| compound | symmetry | method | result |
|---|---|---|---|
| Y4Ge2C | Cmce, #64 | DFT-r2SCAN | mean Bader charge (Y) 1.69 e; mean Bader charge (Ge) -2.24 e; mean Bader charge (C) -2.27 e |
| YRh2 | P6_3/mmc, #194 | DFT-r2SCAN | interband ε2 (0.5 eV) 94; interband ε2 (0.75 eV) 86; interband ε2 (1 eV) 58; interband ε2 (1.25 eV) 42; interband ε2 (1.5 eV) 35; interband ε2 (2 eV) 30 |
| Gd3AgGeS7 | P6_3, #173 | DFT-r2SCAN | mean spins with what they induce (Gd) 7 μB |
| V5WMn6 | Cmmm, #65 | DFT-r2SCAN | volume 13.4 Å³ per atom |
| U3ZrSb5 | P6_3/mcm, #193 | r2SCAN+rVV10 | net moment 0.00 μB per atom |
| NiP3O9 | P212121 | r2SCAN+U | nearest neighbours (P–O) 1.47 Å; nearest neighbours (Ni–O) 1.87 Å |
| MgCd2O3 | Cmc2_1, #36 | DFT-r2SCAN | bulk modulus 111 GPa |
| RbTlSe4 | Cm, #8 | r2SCAN+rVV10 | nearest neighbours (Se–Se) 2.39 Å; nearest neighbours (Tl–Se) 3.13 Å; nearest neighbours (Rb–Se) 3.50 Å |
| La4SnGe | P2_1/m, #11 | DFT-r2SCAN | log moment slope with log volume 3.29; hydrostatic bulk modulus 44.4 GPa |
| BaCa3Ni | Pm-3m, #221 | DFT-r2SCAN | mean Bader basin volume (Ba) 44.4 Å³; mean Bader basin volume (Ca) 23.1 Å³; mean Bader basin volume (Ni) 73.5 Å³ |
| La2RhAu3Al4 | P-4m2, #115 | DFT-r2SCAN | mean Bader charge (La) 1.60 e; mean Bader charge (Rh) -1.76 e; mean Bader charge (Au) -2.62 e; mean Bader charge (Al) 1.60 e |
| lithium ethanethiolate | P2_1/c, #14 | r2SCAN+rVV10 | mean Bader charge (Li) 0.87 e; mean Bader charge (C) -0.37 e; mean Bader charge (H) 0.01 e; mean Bader charge (S) -0.21 e |
| LaMg2Pd4Al | R-3m, #166 | DFT-r2SCAN | states at the Fermi level per eV per atom of its element (La 5d) 0.93; states at the Fermi level per eV per atom of its element (La 4f) 0.10; states at the Fermi level per eV per atom of its element (Pd 4d) 0.15; states at the Fermi level per eV per atom of its element (Al 3p) 0.55 |
| tellurite (tellurium dioxide) | - | r2SCAN+rVV10 | mean Bader charge (Te) 2.42 e; mean Bader charge (O) -1.21 e |
| Sc4Rh2PdAg | R-3m, #166 | DFT-r2SCAN | plasma frequency 4.82 eV; rms Fermi velocity 5.19 ×10⁵ m/s; resistivity times mean free path 11.4 ×10⁻¹⁶ Ω m² |
| BaSr4Ir | C2/m, #12 | DFT-r2SCAN | plasma frequency 1.53 eV; rms Fermi velocity 2.71 ×10⁵ m/s; resistivity times mean free path 62.5 ×10⁻¹⁶ Ω m²; lowest plasma frequency 1.39 eV; highest plasma frequency 1.69 eV; resistivity times mean free path along best axis 49.5 ×10⁻¹⁶ Ω m² |
| Co2ScSbO6 | R3, #146 | r2SCAN+U | bulk over shear modulus 2.25; longitudinal sound speed 7.26 km/s; transverse sound speed 3.84 km/s; mean sound speed 4.29 km/s; Debye temperature 572 K; minimum lattice thermal conductivity 1.7 W/(m K) |
| Ca4InBi | P4/mmm, #123 | DFT-r2SCAN | volume 36.8 Å³ per atom |
| SrMn3As3 | P6_3/m, #176 | DFT-HSE06 | computed band gap 0.00 eV |
| Pu2OBr8 | Immm, #71 | r2SCAN+rVV10 | volume 35.8 Å³ per atom |
| C13H18ClNO2S | P-1, #2 | r2SCAN+rVV10 | mean Bader charge (C) 0.02 e; mean Bader charge (H) 0.06 e; mean Bader charge (O) -1.39 e; mean Bader charge (N) -1.44 e; mean Bader charge (S) 3.20 e; mean Bader charge (Cl) -0.32 e |
| Ca2RhGa12 | P4/mmm, #123 | DFT-r2SCAN | mean Bader charge (Ca) 1.38 e; mean Bader charge (Rh) -1.06 e; mean Bader charge (Ga) -0.14 e |
| C30H18N6O4S12 | P-1, #2 | DFT-HSE06 | computed band gap 1.06 eV |
| TiVC2 | P63/mmc | DFT-r2SCAN | resistivity times mean free path along worst axis 13.9 ×10⁻¹⁶ Ω m²; spin polarisation of current -30 % |